RuAsTe (P21/c) by QSGW => QSGW direct band gap 1.61 eV